Relaxed structures from a DFT study of Cu on Al's site in GaAlAs2 (P-4m2)

They can include metastable forms and reference structures, such as a clean host or a free molecule. Learned potentials proposed many of the starting structures, and made any amorphous part.

A periodic cell (Al11As24CuGa12, charge +1, net moment 1 μB), relaxed in HSE06:
48
Lattice="-4.0142 -8.0284 -5.6691 4.0142 -8.0284 5.6691 -8.0284 4.0142 5.6691" pbc="T T T"
Al -6.062 -6.014 -2.865
As -1.989 -7.973 -1.461
As -1.999 -4.078 -1.453
As -2.012 -12.033 -1.419
As -6.02 -8.019 -1.438
As -6.041 -4.007 -1.415
Ga -0.006 -16.013 0.01
Ga -0.014 -12.072 0.011
Ga -8.014 -8.035 -0.008
Ga -4 -8.012 -0.04
Ga -8.036 -3.987 0.032
Ga -4.008 -4.034 -0.038
As -4.011 -10.03 1.407
As -0.021 -10.049 1.418
As -8.009 -6.022 1.426
As -4.021 -6.027 1.419
As -0.006 -6.028 1.433
As -3.976 -2.012 1.405
As 0.001 -1.992 1.402
As 0.011 -14.038 1.521
As -8.037 -2.006 1.539
Al -6.011 -10.021 2.837
Al -2.02 -10.026 2.834
Al -10.027 -6.004 2.795
Al -2.019 -6.024 2.833
Cu -10.045 -2.01 2.782
Al -5.977 -2.021 2.818
Al -1.989 -2.009 2.827
Al -6.014 -6.026 2.851
As -2.012 -4.016 4.241
As -6.004 -0.005 4.248
As -6.019 -12.023 4.272
As -6.022 -8.037 4.281
As -2.026 -8.032 4.263
As 1.997 -8.031 4.263
As -6.008 -4.017 4.258
Ga -8.033 -4.005 5.639
Ga -8.027 -0.021 5.633
Ga -4.023 -8.051 5.708
Ga -0.014 -8.025 5.663
Ga -4.006 -4.013 5.669
Ga -0.009 -4.008 5.655
As -4.017 -6.022 7.109
As -0.041 -6.012 7.088
As -4.004 -2.008 7.099
Al -6.034 -6.034 8.477
Al -2.02 -6.013 8.522
Al -6.019 -2.005 8.483

A periodic cell (Al11As24CuGa12, net moment 2 μB), relaxed in HSE06:
48
Lattice="-4.0142 -8.0284 -5.6691 4.0142 -8.0284 5.6691 -8.0284 4.0142 5.6691" pbc="T T T"
Al -6.059 -6.015 -2.857
As -1.996 -7.991 -1.479
As -1.999 -4.062 -1.473
As -2.009 -12.039 -1.42
As -6.022 -8.022 -1.439
As -6.042 -4.009 -1.421
Ga -0.009 -16.012 0.03
Ga -0.013 -12.074 0.029
Ga -8.018 -8.032 -0.002
Ga -3.996 -8.018 -0.038
Ga -8.033 -3.984 0.045
Ga -4.002 -4.028 -0.042
As -4.015 -10.029 1.409
As -0.017 -10.04 1.415
As -8.01 -6.025 1.425
As -4.016 -6.024 1.408
As -0.006 -6.028 1.416
As -3.975 -2.014 1.4
As 0.007 -2 1.4
As 0.004 -14.041 1.512
As -8.028 -2.007 1.523
Al -6.015 -10.024 2.847
Al -2.017 -10.028 2.838
Al 1.992 -10.037 2.825
Al -10.027 -6.016 2.811
Al -6.01 -6.029 2.849
Al -2.014 -6.024 2.83
Cu -10.042 -2.009 2.783
Al -5.977 -2.017 2.818
Al -1.986 -2.007 2.825
As -6.009 -4.015 4.248
As -2.012 -4.014 4.237
As -6.007 -0.007 4.242
As -6.021 -12.025 4.274
As -6.021 -8.033 4.278
As -2.024 -8.029 4.257
As 2.001 -8.024 4.259
Ga -8.043 -4.011 5.636
Ga -8.036 -0.013 5.634
Ga -4.019 -8.054 5.719
Ga -0.011 -8.024 5.669
Ga -4.009 -4.014 5.674
Ga -0.008 -4.011 5.662
As -4.02 -6.019 7.107
As -0.041 -6.014 7.09
As -4.008 -2.007 7.098
Al -2.023 -6.01 8.528
Al -6.025 -2.006 8.491

A periodic cell (Al11As24CuGa12, charge -2), relaxed in HSE06:
48
Lattice="-4.0142 -8.0284 -5.6691 4.0142 -8.0284 5.6691 -8.0284 4.0142 5.6691" pbc="T T T"
Al -5.983 -6.025 -2.893
Al -2.002 -9.997 -2.78
As -2.008 -7.97 -1.467
As -1.999 -4.073 -1.469
As -2.017 -12.05 -1.438
As -6.008 -8.008 -1.416
As -6 -4.042 -1.435
Ga -0.026 -16.004 0.031
Ga -0.027 -12.102 0.033
Ga -3.953 -8.05 -0.019
Ga -0.063 -8.062 -0.023
Ga -8.033 -8.009 -0.007
Ga -7.99 -3.955 0.025
Ga -3.951 -3.984 -0.032
Ga -0.062 -3.974 -0.015
As 0.016 -10.057 1.426
As -4.02 -10.046 1.445
As -8.034 -6.006 1.425
As -4.021 -6.014 1.399
As -0.002 -6.02 1.387
As -4.001 -1.997 1.444
As 0.026 -1.984 1.436
As 0.064 -14.056 1.46
As -8.082 -2.004 1.466
Al -1.987 -10.055 2.839
Al -6.018 -6.024 2.835
Al -2.005 -6.015 2.806
Al 1.986 -6.02 2.82
Cu -10.033 -2.009 2.832
Al -6.053 -1.996 2.793
Al -1.985 -1.982 2.839
Al 1.997 -10.073 2.888
Al -6.026 -10.043 2.862
As -2.002 -8.017 4.221
As 2 -8.021 4.227
As -6.04 -4.004 4.237
As -2.014 -4.012 4.239
As -6.043 -0.001 4.248
As -6.021 -12.049 4.272
As -6.025 -8.026 4.262
Ga -3.993 -8.085 5.694
Ga 0.001 -8.033 5.665
Ga -4.033 -4.024 5.669
Ga -0.001 -4.016 5.673
As -4.035 -6.034 7.093
As -0.023 -6.026 7.095
As -4.014 -2.003 7.087
Al -2.03 -6.016 8.514

A periodic cell (Al11As24CuGa12, charge -1, net moment 1 μB), relaxed in HSE06 with forces of up to 0.17 eV/Å left:
48
Lattice="-4.0142 -8.0284 -5.6691 4.0142 -8.0284 5.6691 -8.0284 4.0142 5.6691" pbc="T T T"
Al -6.004 -6.023 -2.875
Al -2.011 -9.97 -2.814
As -2.02 -12.023 -1.437
As -6.019 -8.013 -1.416
As -2.015 -7.943 -1.407
As -2.004 -4.093 -1.426
As -6.016 -4.027 -1.43
Ga -0.019 -16.009 0.018
Ga -0.025 -12.094 0.012
Ga -8.034 -8.004 0.003
Ga -3.992 -8.04 0.007
Ga -0.032 -8.041 0.001
Ga -8.008 -3.955 0.022
Ga -3.988 -4.021 -0.017
Ga -0.022 -4.005 -0.011
As -0.001 -10.062 1.413
As -4.024 -10.049 1.436
As -8.033 -5.992 1.433
As -4.024 -6.022 1.432
As 0.004 -6.017 1.419
As -4.003 -2.004 1.425
As 0.004 -1.98 1.425
As 0.034 -14.042 1.465
As -8.071 -1.985 1.465
Al 2.001 -10.104 2.833
Al -1.998 -10.049 2.833
Al -2.004 -6.015 2.828
Al 1.998 -6.019 2.831
Cu -10.04 -2.052 2.804
Al -6.044 -2 2.793
Al -2 -1.991 2.839
Al -6.026 -10.037 2.854
Al -6.027 -6.017 2.851
As 2.005 -8.052 4.23
As -2.003 -8.026 4.225
As -6.041 -3.997 4.244
As -2.02 -4.008 4.245
As -6.026 0.001 4.242
As -6.024 -12.041 4.268
As -6.027 -8.027 4.259
Ga -3.995 -8.071 5.677
Ga -0.001 -8.034 5.66
Ga -4.035 -4.009 5.672
Ga -0.006 -4.019 5.671
As -4.021 -6.032 7.083
As -0.018 -6.029 7.093
As -4.017 -1.994 7.094
Al -2.022 -6.013 8.511

A periodic cell (Al11As24CuGa12, charge +1, net moment 1 μB), relaxed in HSE06:
48
Lattice="-4.0142 -8.0284 -5.6691 4.0142 -8.0284 5.6691 -8.0284 4.0142 5.6691" pbc="T T T"
Al -6 -6.014 -2.809
Cu -1.997 -6.02 -2.789
As -2.012 -8.026 -1.458
As -2 -12.05 -1.404
As -6.021 -8.028 -1.427
As -6.033 -3.996 -1.405
As -2.021 -4.024 -1.448
Ga -4.01 -8.027 -0.017
Ga -12.018 -4.02 0.002
Ga -8.058 -4.023 0.008
Ga -4.016 -4.017 -0.007
As -4.008 -10.035 1.416
As -0.001 -10.03 1.436
As -8.028 -6.031 1.416
As -4.01 -6.026 1.412
As -0.007 -6.03 1.423
As -8.096 -2.004 1.441
As -4.035 -2.003 1.425
As -0.015 -2.009 1.42
As 0.065 -14.04 1.453
Al -6.02 -10.026 2.823
Al -2.014 -10.026 2.84
Al -10.036 -6.038 2.813
Al -6.019 -6.017 2.823
Al -2.013 -6.02 2.836
Al -2.019 -2.009 2.835
Al -6.052 -2.016 2.85
As -6.02 -12.036 4.233
As -6.016 -8.024 4.238
As -6.022 -4.024 4.249
As -2.006 -4.014 4.242
As -6.024 0.002 4.244
As -2.014 -8.028 4.258
As 2.01 -8.013 4.272
Ga -8.042 -4.011 5.645
Ga -8.036 -0.016 5.648
Ga -8.004 -8.01 5.671
Ga -4.031 -8.015 5.675
Ga -0.005 -8.027 5.673
Ga -4.008 -4.013 5.663
Ga 0 -4.011 5.667
Ga -4.014 -0.011 5.661
As -4.003 -6.014 7.097
As 0.025 -6.017 7.089
As -4.014 -2.01 7.086
Al -6.01 -6.005 8.497
Al -1.99 -6.023 8.501
Al -6.019 -2.005 8.487

A periodic cell (Al11As24CuGa12, charge +2), relaxed in DD-RSH-CAM with forces of up to 0.14 eV/Å left:
48
Lattice="-4.0142 -8.0284 -5.6691 4.0142 -8.0284 5.6691 -8.0284 4.0142 5.6691" pbc="T T T"
Ga -4.011 -7.988 -5.633
Al -6.115 -6.009 -2.841
As -6.024 -8.033 -1.46
As -1.999 -8.035 -1.523
As -2.009 -4.038 -1.516
As -1.997 -12.054 -1.399
As -6.066 -3.984 -1.406
Ga -4.005 -8.014 -0.069
Ga -4.016 -4.054 -0.068
Ga 0.002 -12.045 0.032
Ga -8.057 -4.003 0.063
As -4.011 -10.024 1.403
As -0.035 -10.022 1.434
As -7.996 -6.048 1.431
As -4.014 -6.038 1.404
As -0.017 -6.042 1.427
As -3.945 -2.028 1.385
As 0.003 -2.019 1.383
As -0.024 -14.022 1.583
As -7.994 -1.998 1.579
Al -6.009 -10.01 2.836
Al -2.039 -10.002 2.841
Al 1.984 -9.979 2.811
Al -10.026 -6.069 2.771
Al -6.002 -6.033 2.845
Al -2.025 -6.028 2.83
Cu -10.031 -2.017 2.768
Al -5.923 -2.038 2.821
Al -1.974 -2.027 2.813
As -2.011 -4.021 4.232
As -5.993 -0.013 4.234
As -6.018 -12.001 4.288
As -6.015 -8.037 4.29
As -2.034 -8.024 4.284
As 1.997 -7.992 4.294
As -5.991 -4.031 4.254
Ga -8.04 -3.997 5.599
Ga -0.011 -4.001 5.647
Ga -8.025 -0.052 5.594
Ga -4.032 -8.024 5.737
Ga -0.02 -8.018 5.678
Ga -3.994 -4.011 5.671
Ga -3.991 -0.024 5.655
As -4.016 -6.004 7.139
As -0.066 -5.997 7.096
As -4.003 -2.01 7.109
Al -2.026 -6 8.545
Al -6.021 -2.002 8.474

A periodic cell (Al11As24CuGa12, net moment 2 μB), relaxed in DD-RSH-CAM:
48
Lattice="-4.0142 -8.0284 -5.6691 4.0142 -8.0284 5.6691 -8.0284 4.0142 5.6691" pbc="T T T"
Al -6.058 -6.02 -2.848
As -2.009 -8.037 -1.451
As -2.016 -12.049 -1.43
As -6.026 -8.027 -1.431
As -6.028 -4.016 -1.427
As -2.011 -4 -1.45
Ga -0.018 -16.027 0.015
Ga -0.017 -12.072 0.014
Ga -8.018 -8.029 0.005
Ga -3.994 -8.034 -0.027
Ga -8.01 -3.982 0.03
Ga -3.994 -4.009 -0.026
As -4.024 -10.037 1.426
As -0.013 -10.042 1.425
As -8.01 -6.022 1.44
As -4.008 -6.025 1.419
As -0.008 -6.019 1.403
As -3.988 -1.999 1.421
As 0.015 -2.002 1.426
As -0.038 -14.051 1.474
As -7.99 -2.004 1.486
Al -6.018 -10.034 2.849
Al -2.015 -10.038 2.83
Al 1.995 -10.029 2.822
Al -10.024 -6.025 2.827
Al -6.003 -6.034 2.846
Al -2.003 -6.019 2.822
Al 1.991 -6.02 2.814
Cu -10.035 -2.005 2.783
Al -5.979 -2.005 2.827
Al -1.989 -2.002 2.823
As -2.017 -8.026 4.234
As 2 -8.021 4.237
As -6.012 -4.015 4.241
As -2.006 -4.011 4.232
As -6.022 -12.028 4.278
As -6.018 -8.04 4.272
As -6.009 0.003 4.25
Ga -8.049 -4.025 5.635
Ga -8.049 0.012 5.633
Ga -3.999 -8.055 5.699
Ga -0.009 -8.02 5.658
Ga -4.009 -4.013 5.667
Ga -0.007 -4.018 5.668
As -4.021 -6.016 7.106
As -0.043 -6.022 7.11
As -4.013 -2.011 7.11
Al -2.031 -6.006 8.528

A periodic cell (Al11As24CuGa12, charge -2), relaxed in DD-RSH-CAM:
48
Lattice="-4.0142 -8.0284 -5.6691 4.0142 -8.0284 5.6691 -8.0284 4.0142 5.6691" pbc="T T T"
Al -5.992 -6.026 -2.896
Al -2.001 -10.003 -2.778
As -2.01 -7.983 -1.464
As -1.997 -4.06 -1.465
As -2.017 -12.053 -1.444
As -6.006 -8.006 -1.42
As -6.001 -4.045 -1.443
Ga -0.03 -16.005 0.026
Ga -0.03 -12.102 0.032
Ga -3.954 -8.056 -0.014
Ga -0.06 -8.064 -0.023
Ga -8.033 -8.007 -0.009
Ga -7.987 -3.96 0.025
Ga -3.954 -3.978 -0.032
Ga -0.06 -3.972 -0.011
As 0.018 -10.056 1.429
As -8.033 -6.01 1.433
As -4.022 -6.012 1.4
As -0.002 -6.022 1.393
As 0.03 -1.981 1.44
As 0.05 -14.058 1.46
As -4.022 -10.049 1.457
As -8.069 -2.002 1.46
As -3.996 -1.998 1.454
Al -1.985 -10.055 2.839
Al -6.016 -6.022 2.836
Al -2.007 -6.014 2.804
Al 1.988 -6.019 2.817
Cu -10.032 -2.009 2.832
Al -6.049 -1.997 2.792
Al -1.979 -1.981 2.841
Al 1.996 -10.068 2.89
Al -6.03 -10.043 2.865
As -1.998 -8.016 4.214
As 1.996 -8.017 4.219
As -6.037 -4.003 4.234
As -2.016 -4.012 4.233
As -6.044 -0.002 4.243
As -6.019 -12.05 4.27
As -6.027 -8.025 4.257
Ga -3.99 -8.081 5.689
Ga 0.001 -8.036 5.667
Ga -4.032 -4.026 5.67
Ga -0.002 -4.014 5.671
As -4.037 -6.036 7.1
As -0.029 -6.024 7.096
As -4.013 -2.001 7.089
Al -2.031 -6.016 8.516

A periodic cell (Al11As24CuGa12, charge -1, net moment 1 μB), relaxed in DD-RSH-CAM with forces of up to 0.10 eV/Å left:
48
Lattice="-4.0142 -8.0284 -5.6691 4.0142 -8.0284 5.6691 -8.0284 4.0142 5.6691" pbc="T T T"
Al -6.014 -6.026 -2.867
Al -2.008 -9.986 -2.799
As -2.023 -12.032 -1.446
As -6.018 -8.018 -1.422
As -2.016 -7.993 -1.395
As -2 -4.065 -1.423
As -6.009 -4.03 -1.439
Ga -0.028 -12.07 0.004
Ga -8.034 -8.007 0.004
Ga -4.001 -8.04 0.015
Ga -0.027 -8.045 0.01
Ga -8.007 -3.979 0.004
Ga -3.984 -4.009 -0.012
Ga -0.023 -3.995 0
As -0.013 -14.05 1.418
As 0.009 -10.056 1.43
As -4.027 -10.047 1.446
As -8.035 -5.999 1.437
As -4.024 -6.017 1.433
As 0.002 -6.016 1.419
As -8.017 -1.99 1.418
As -4.004 -2.004 1.438
As 0.016 -1.988 1.439
Al -1.999 -10.047 2.834
Al -6.026 -6.017 2.847
Al -2.004 -6.011 2.823
Al 1.995 -6.02 2.835
Cu -10.036 -2.015 2.832
Al -6.031 -1.995 2.81
Al -1.994 -1.992 2.838
Al 2.002 -10.092 2.862
Al -6.032 -10.04 2.852
As -6.03 -8.027 4.248
As -2.001 -8.021 4.215
As 1.999 -8.043 4.218
As -6.039 -4 4.24
As -2.016 -4.007 4.239
As -6.031 0.004 4.243
As -6.029 -12.044 4.255
Ga -3.996 -8.045 5.664
Ga 0 -8.036 5.664
Ga 3.988 -8.006 5.676
Ga -4.03 -4.013 5.672
Ga -0.006 -4.018 5.674
As -4.029 -6.026 7.095
As -0.021 -6.03 7.098
As -4.021 -1.998 7.097
Al -2.025 -6.016 8.509

A periodic cell (Al11As24CuGa12, charge +1, net moment 3 μB), relaxed in DD-RSH-CAM with forces of up to 0.13 eV/Å left:
48
Lattice="-4.0142 -8.0284 -5.6691 4.0142 -8.0284 5.6691 -8.0284 4.0142 5.6691" pbc="T T T"
Al -6.005 -6.014 -2.812
Cu -1.997 -6.021 -2.788
As -2.01 -8.042 -1.46
As -2 -12.053 -1.409
As -6.018 -8.027 -1.431
As -6.034 -3.997 -1.412
As -2.022 -4.01 -1.448
Ga -4.007 -8.031 -0.016
Ga -12.019 -4.017 0.001
Ga -8.056 -4.026 0.008
Ga -4.017 -4.012 -0.007
As -4.009 -10.038 1.426
As 0 -10.029 1.442
As -8.028 -6.034 1.424
As -4.011 -6.024 1.414
As -0.006 -6.032 1.43
As -8.086 -2.005 1.439
As -4.034 -2.003 1.436
As -0.014 -2.006 1.423
As 0.053 -14.039 1.454
Al -6.023 -10.026 2.825
Al -2.012 -10.026 2.84
Al -10.037 -6.045 2.813
Al -6.018 -6.016 2.823
Al -2.014 -6.02 2.834
Al -2.015 -2.008 2.836
Al -6.052 -2.016 2.851
As -6.019 -12.037 4.228
As -6.018 -8.022 4.231
As -6.02 -4.024 4.245
As -2.008 -4.014 4.235
As -6.026 0.002 4.239
As -2.012 -8.027 4.252
As 2.008 -8.008 4.268
Ga -8.042 -4.013 5.645
Ga -8.038 -0.017 5.65
Ga -8.005 -8.009 5.671
Ga -4.03 -8.014 5.673
Ga -0.005 -8.029 5.674
Ga -4.007 -4.015 5.665
Ga -0.002 -4.009 5.664
Ga -4.014 -0.01 5.658
As -4.003 -6.016 7.104
As 0.021 -6.015 7.091
As -4.014 -2.008 7.089
Al -6.011 -5.999 8.5
Al -1.99 -6.024 8.502
Al -6.017 -2.004 8.486

A periodic cell (Al11As24CuGa12, charge +1, net moment 1 μB), relaxed in DD-RSH-CAM with forces of up to 0.14 eV/Å left:
48
Lattice="-4.0142 -8.0284 -5.6691 4.0142 -8.0284 5.6691 -8.0284 4.0142 5.6691" pbc="T T T"
Al -6.065 -6.017 -2.855
As -2.01 -12.055 -1.419
As -6.023 -8.023 -1.422
As -2.009 -8.036 -1.435
As -6.032 -4.01 -1.417
As -2.006 -3.998 -1.431
Ga -0.011 -16.024 0.005
Ga -0.011 -12.076 0.008
Ga -8.023 -8.022 -0.011
Ga -3.995 -8.03 -0.024
Ga -8.015 -3.984 0.02
Ga -3.999 -4.009 -0.029
As -4.021 -10.042 1.431
As -0.009 -10.044 1.427
As -8.009 -6.02 1.449
As -4.015 -6.021 1.432
As -0.011 -6.023 1.419
As -3.986 -1.998 1.431
As 0.016 -1.995 1.436
As -0.041 -14.052 1.494
As -8.002 -2.003 1.498
Al -6.024 -10.035 2.827
Al -2.01 -10.038 2.822
Al -10.02 -6.024 2.821
Al -6.007 -6.034 2.85
Al -2.008 -6.023 2.825
Cu -10.038 -2.004 2.801
Al -5.985 -2.006 2.813
Al -1.987 -2 2.824
As -2.015 -8.034 4.24
As 2.003 -8.018 4.245
As -6.013 -4.012 4.246
As -2.008 -4.012 4.233
As -6.016 0.004 4.249
As -6.021 -12.024 4.275
As -6.021 -8.052 4.273
Ga -8.042 -4.021 5.632
Ga -8.04 0.007 5.636
Ga -4.002 -8.059 5.684
Ga -0.008 -8.026 5.651
Ga -4.009 -4.018 5.654
Ga -0.007 -4.014 5.656
As -4.018 -6.022 7.108
As -0.039 -6.019 7.104
As -4.016 -2.009 7.097
Al -6.029 -6.017 8.479
Al -2.025 -6.007 8.514
Al -6.031 -2.004 8.471
